First-principles data

zinc-blende AlP (F-43m), Cu substituting for Al by HSE06 (remark: this method missed its lab check) → lowest stable charge state -2 e
HfZrO4 (Pc), Sc substituting for Hf, polar orthorhombic phase, Hf and Zr in alternate (001) planes, charge 0, spin 1/2, about C1 symmetry, nucleus: Sc with 7 O at 2.11 to 2.32 Å, part of the defect, 2.16 Å from the atom with the most spin by PBEsol on HSE06 geometries (remark: not checked against measurements; a lower, rearranged state exists) → nuclear quadrupole coupling constant of ⁴⁵Sc 7.25 MHz
baddeleyite (ZrO2), Nb–F defect pair (Nb_{Zr}–F_{i}), charge +1, spin 1/2, about C1 symmetry, nucleus: Zr with 7 O at 2.05 to 2.28 Å, 3.03 Å from the atom with the most spin by HSE06 (remark: a lower, rearranged state exists; the isotropic part is numerically unsure by about 3 MHz; the isotropic part lacks core polarization) → a_iso(⁹¹Zr) 4.53 MHz
α-cristobalite SiO2(101) surface with a single-silanol density of 4.9 nm⁻², reaction O-H* + SiMe3(NMe2) + H2O → O-SiMe3* + HNMe2 + H2O (first ligand exchange), 1.63 nm² cell by RPBE//r²SCAN+rVV10 (remark: r2SCAN+rVV10 missed its lab check on barriers; a lower path may exist) → reaction barrier, largest energy increase from a minimum to a saddle 1.00 eV
non-crystalline In2O3, In atom (bonded to 6 O at 2.08 to 2.38 Å), defect-free, quenched sample 6 by LAK on r²SCAN geometries (remark: such values missed their lab check, which had only other elements; a learned potential made the glass) → ¹¹⁵In quadrupole coupling C_Q (eQV_zz/h) -248 MHz
(0001) surface of β-Si3N4 bearing 6.0 NH2 and 6.0 NH per square nanometer, band of the C-H stretch of CH bonded to two C and Ru (the lower in wavenumber of 2 such; 2 modes per cell) at the reacting site after the step Ru(chd)(CO)3 → Ru(chd)(CO)2* + CO (chd = 1,3-cyclohexadiene), 1.5 nm² cell by r²SCAN+rVV10 (remark: such values missed their lab check in r2SCAN+rVV10; the product may have lower forms) → intensity-weighted band centre (harmonic) 3106 cm^-1, anharmonic frequency (Morse estimate) 2975 cm^-1, ω_harm (D in place of H) 2288 cm^-1
wet-etch step in which HF and H3O⁺ in water jointly break the Ga-O bond of the Ga2O3 cluster model Ga(OH)F(H2O)-OGa(OH)2(H2O), 3 further explicit waters, etchant at 1 mol/L, its parts already together, a path on which the metal first binds the new group by LC-ωPBE-D3(BJ)/SMD//B3LYP-D4 (remark: this method missed its lab check; the metal has fewer neighbors than in many solids, so may react far more easily than its film; the metal may hold too few waters; ωB97M-V's barriers on metals are below measured ones; forms with a further bridge, which can be much lower, were left out) → Gibbs energy of activation at 25 °C taken as the largest increase from the reactants or any preceding minimum 32.4 kJ/mol, log10 of the pseudo-first-order Eyring rate constant per bond in s⁻¹ at 25 °C and 1 mol/L preassociated etchant 7.1
IrF4 adsorbed on Ir(100) by detailed balance with unit sticking on rev-vdW-DF2 (remark: this method missed its lab check on binding energies) → log10 of the desorption rate constant in s⁻¹ at 200 °C -14.1, log10 of the desorption rate constant in s⁻¹ at 300 °C -8.7, log10 of the desorption rate constant in s⁻¹ at 400 °C -4.9
YAl3N4 (Cm), K on Al's site, an ordered alloy, on the 2a site with 4 N neighbours at a mean 1.95 Å, in the growth that favours it most, with chemical potentials relative to the elements of 0 eV for K and -2.23 eV for Al by r²SCAN with HSE06 band edges (remark: the host itself is unstable; the chemical potentials are unsure; not checked against measurements) → formation energy at the VBM for charge state -2 7.54 eV, formation energy ΔEf with the Fermi level at the center of the bandgap 3.83 eV
InP, B–H defect pair (B_{In}–H_{i}), charge 0, spin 1/2, about C3v symmetry, nucleus: B with 1 H at 1.27 Å and 3 P at 2.04 Å, part of the defect, 3.21 Å from the atom with the most spin by DD-PBE0 on HSE06 geometries (remark: this charge is never the stable one) → a_iso(¹¹B) 95.0 MHz, b(¹¹B) (A∥ = a + 2b) 13.8 MHz, nuclear quadrupole coupling constant of ¹¹B -0.89 MHz, N↑ − N↓ in the atom's Voronoi cell 0.129 electrons
BPSG (Si28B6P4O75 model, Si:B:P = 14:3:2), reaction P=O + HCl → P(Cl)-OH of one molecule with one P=O bond, at one 1.45 Å bond picked as typical, with the attacked P bonded to O at 1.45, O at 1.57, O at 1.57 and O at 1.58 Å, and the double bond's O to 1 P by PBE0-D3(BJ) on r²SCAN+rVV10 geometries (remark: the glass is a bond-switching model) → theoretical Γ-point band gap of the cell before the molecule is introduced 7.73 eV, theoretical zone-center band gap of the supercell with the intact molecule next to the reaction site 7.57 eV, theoretical gamma-point energy gap of the simulation cell at the TS geometry 7.16 eV, theoretical product-state energy gap of the cell at the Gamma point 7.21 eV
α-Ga2O3:Ti (R-3c) with Ti_Ga on 3.12% of Ga sites, 1.3×10²¹ cm⁻³, periodic array of neutral dopants, at the undoped r2SCAN lattice, site symmetry 1, no spin-orbit coupling by LAK on r²SCAN geometries (remark: not checked against measurements; another form is close in energy, and other methods may prefer it) → conduction-band velocity normalised to the undoped value, after correction for supercell folding, at the energy to which one electron per dopant would fill the band 0.96, spectral weight retained by the unfolded CB at the energy that one electron per dopant would fill it to 90 %, titanium admixture in the conduction band at the level reached if each dopant gave one electron 4.5 %, percentage contribution of the replaced atom to the undoped conduction band, at the level it would fill to if each dopant gave one electron 1.7 %
amorphous HfO2 with 6.7 F atoms/nm², surface Hf atom (bonded to 5 O and F, and to F of the adsorbate; 3.3 Å below the adsorbate-free surface's top heavy atom) beside intact adsorbed MoF6, coverage 0.84 per nm² by PBEsol ΔSCF on r²SCAN+rVV10 geometries (remark: its lab check passed, but had no case like this; one small patch, and a learned potential made the glass; the surface is metastable, as it has a lower form; a bond of the surface opens; less sure for a transition metal in a compound) → EB(Hf 4f7/2) − EB(substrate Hf 4f7/2) 0.48 eV
amorphous multicomponent oxide with In, Ga and Zn cations in a mole ratio of 10:1:1, In atom (bonded to 5 O; 3.86 Å from the defect) at an O vacancy (charge 0; the missing O was bonded to 4 In; nearest metals In at 1.4 Å, In at 2.1 Å, In at 2.2 Å, In at 2.5 Å and In at 3.8 Å) by r²SCAN (remark: not checked against measurements; a learned potential made the glass; it may ionize in a larger cell; with the core hole its sign may differ) → initial-state contribution to the In 1s binding energy shift from the average over In atoms in the defect-free film 0.01 eV, initial-state In 1s core-level binding energy shift relative to the same atom in the defect-free structure -0.16 eV
N-covered Mo(211) at a coverage of 8.3 N atoms/nm², starting from the clean surface, reaction N(g) → N(surface), 0.97 nm² cell by r²SCAN+rVV10 (remark: this method missed its lab check; a rebuilt layer, which a real surface needn't reach; r2SCAN+rVV10's magnetism here may be an artefact) → cumulative average reaction energy up to this coverage, starting from zero -6.50 eV
bare (111)-oriented rhodium surface, O atom (in OH; bonded to H, and to 3 Rh of the surface) of the adsorbed product of the step H2O → OH* + H* (H2O dissociates at a bond to H), coverage 1.01 per nm² by r²SCAN on r²SCAN+rVV10 geometries (remark: the product may have lower forms) → Q_Bader of O (ground state) -1.15 e, Bader charge of O with the core hole (hole charge included) -1.01 e, core-hole-induced increase in the adsorbate's Bader electron count (overestimates CT) 0.53
the aqueous cleavage of the Si-Si bond of Si(OH)F-Si on an edge of a ten-atom cage cut from silicon and capped with H, as on a (100) face (a cluster model of silicon) by water (helped by NH3), 3 further explicit waters, etchant at 1 mol/L, associative path by PBE0-D3(BJ)/SMD//B3LYP-D4 (remark: this method missed its lab check) → G(product complex) − G(separated reactants) at 25 °C -70.4 kJ/mol
cubic W (Im-3m), randomly distributed substitutional Mo on W sites, 6.0 per 100 lattice sites, atoms at rest, averaged over directions by PBEsol + Kubo-Greenwood (remark: the extrapolation to zero broadening is over 20% unsure; may be somewhat high, as the method gives the perfect crystal a resistivity too; spin-orbit coupling, which is left out, would probably raise it) → residual resistivity ρ0 0.47 uOhm cm, ρ_res/c (c = defect concentration) 0.078 μΩ cm per % of sites
Ge (Fd-3m), ordered alloy with S substituting for 1 of 16 Ge atoms, neutral Ge15S cell of symmetry R3m, in tension along [111], other stresses relaxed by RPBE → tensile stress (true) at 1% extension 0.80 GPa, tensile stress (true) at 2.5% extension 1.81 GPa, tensile stress (true) at 5% extension 3.27 GPa, tensile stress (true) at 7.5% extension 4.77 GPa, tensile stress (true) at 10% extension 5.98 GPa, tensile stress (true) at 12.5% extension 6.80 GPa
cubic BN, Mg–vacancy defect pair (Mg_{B}–V_{N}), charge +1, spin 1/2, about C3v symmetry, nucleus: B with 3 N at 1.48 to 1.49 Å, with the most spin, mean of 3 alike by DD-PBE0 on HSE06 geometries → a_iso(¹¹B) 7.30 MHz, b(¹¹B) (A∥ = a + 2b) 10.2 MHz, nuclear quadrupole coupling constant of ¹¹B 3.42 MHz, N↑ − N↓ in the atom's Voronoi cell 0.166 electrons
single Co adatom on Cu(111) with 0.25 ML Ga substituted into the top layer by r²SCAN+rVV10 (remark: not checked against measurements; the added element's arrangement is assumed) → hopping barrier along the easiest diffusion direction 0.200 eV
Y3Al5O12 garnet, Rh substituting for Al, on the 16a site with 6 O neighbours at a mean 1.92 Å by r²SCAN with HSE06 band edges (remark: less sure for a partly filled d or f shell; the host's gap may be too narrow) → (+2/+1) thermodynamic transition level above the valence band edge 1.05 eV, (+2/+1) thermodynamic transition level below the conduction band edge 5.20 eV, (+1/0) thermodynamic transition level above the valence band edge 2.09 eV, (+1/0) thermodynamic transition level below the conduction band edge 4.16 eV, (0/-1) thermodynamic transition level above the valence band edge 5.05 eV, (0/-1) thermodynamic transition level below the conduction band edge 1.20 eV
orthorhombic MgZnO2 (Pmc2_1), Ta substituting for Mg, an ordered alloy by HSE06 → FWHM at 300 K of the luminescence from hole capture by a centre of charge +2 0.75 eV
gas-phase reaction NiCl2(SMe2) → NiCl2 + Me2S by CCSD(T)//PBE0-D3(BJ) (remark: the program warned about an electronic state) → ΔH_diss(298 K) of the bond 105.8 kJ/mol
bare Si(001) slab with the (2×1) reconstruction, band of the Si-H stretch of SiH bonded to three Si (one mode per cell) at the reacting site after the step SnH4(g) → SnH3* + H* (at the two atoms of one dimer (bare Si and bare Si)), 2.4 nm² cell by r²SCAN+rVV10 (remark: not checked against measurements; the product may have lower forms) → IIR per cell (E ⊥ surface) 10 km/mol
an O vacancy with added H near the interface of Al-doped HfO2/SiO2 on Si(001), 0.5 Å into the amorphous SiO2 from interface 2, the first interface of SiO2 with HfO2 by r²SCAN (remark: one site in one model; the passivant doesn't stay bonded at the defect; includes a wider rearrangement of the stack; not checked against measurements) → hydrogen binding energy relative to the interstitial 2.4 Å inside amorphous SiO2, with the Fermi level at the silicon conduction band minimum (positive if bound) -0.75 eV
hydroxylated α-Al2O3(0001) slab carrying 15.3 bridging OH groups per square nanometer of surface, C atom (in a molecule with no bond to the surface; bonded to 3 H and N; one of 4 alike) of intact adsorbed Hf(NEtMe)4, coverage 0.73 per nm² by r²SCAN on r²SCAN+rVV10 geometries → Q_Bader of C (ground state) 0.34 e, Bader charge of C with the core hole (hole charge included) -0.76 e, core-hole-induced increase in the adsorbate's Bader electron count (overestimates CT) 0.07, initial-state ΔBE(C 1s) range across like atoms (max − min) 0.23 eV
one C atom on free-standing monolayer 1H-WSe2 with one Se vacancy in the upper face by transition-state theory on rev-vdW-DF2 on r²SCAN+rVV10 geometries (remark: not checked against measurements; bonds of the sheet break open; only between two bound sites, not for getting free; rough, by a factor of ten or more; no tunnelling) → log10 of the hopping rate through the sheet in s⁻¹ from the landing site of a guest approaching from above, 25 °C -69.7, log10 of the hopping rate through the sheet in s⁻¹ from the landing site of a guest approaching from above, 400 °C -23.6
GaN, vacancy–F defect pair (V_{Ga}–F_{i}), net spin 1 μB at charge -1 and 0 μB at charge -2 by r²SCAN + one-dimensional multiphonon theory with HSE06 coupling (remark: the spin is unsure; from an extrapolated curve; other routes probably dominate; such values missed their lab check badly, and real capture can be far faster) → σp(T = 300 K) for direct multiphonon capture of a hole at a defect of charge -2 6e-21 cm²
4H-SiC, Al–Mg defect pair (Al_{Si}–Mg_{Si}), 4H polytype, charge -1, spin 1, on the hexagonal site of Si and the quasi-cubic site of Si, about Cs symmetry, nucleus: Si with 4 C at 1.82 to 1.90 Å, 1.82 Å from the atom with the most spin, mean of 2 alike by HSE06 → N↑ − N↓ in the atom's Voronoi cell 0.005 electrons, local s-channel spin population (PAW-sphere projection) -0.003 electrons, local p-channel spin population (PAW-sphere projection) -0.008 electrons, integrated d spin density inside the atomic PAW sphere 0.011 electrons
clean (010) surface of β-Ga2O3, O atom (bonded to Mo, and to Ga of the surface) of intact adsorbed MoO2Cl2, coverage 0.73 per nm² by r²SCAN+rVV10 (remark: the surface is metastable, as it has a lower form; at best metastable, as a reacted form is lower) → bonded O–Mo distance 1.76 Å, distance from adsorbate O to the bonded surface Ga atom 1.89 Å, vertical offset Δz from the highest non-H atom of the pre-adsorption surface 1.3 Å
CdTe, Os substituting for Cd, net spin 2 μB at charge 0 and 3 μB at charge -1 by HSE06 (remark: the spin is unsure; a lower electronic state was found; from an extrapolated curve; such barriers missed their lab check, and real ones can be far lower) → classical hole capture barrier at charge -1 from the configuration coordinate diagram 1.58 eV